DFT results

A sheet of In3GaS4 was studied in RPBE (remark: doubtful: it includes the strain energy of another functional's geometry), where its mixing enthalpy ΔH_mix with respect to InS and GaS in the same 2D structure equals 16.63 meV per atom. A freestanding sheet of In2GaS3 was studied in PBE (remark: doubtful: the cell and its end members may not have kept one structure), where its mixing enthalpy ΔH_mix with respect to InS and GaS in the same 2D structure equals 6.714 meV per atom. A freestanding sheet of InGaS2 was studied in MACE-MPA-0+D3(BJ) (machine-learned potential) (remark: doubtful: the cell and its end members may not have kept one structure), where its mixing enthalpy ΔH_mix with respect to InS and GaS in the same 2D structure equals 10.60 meV per atom.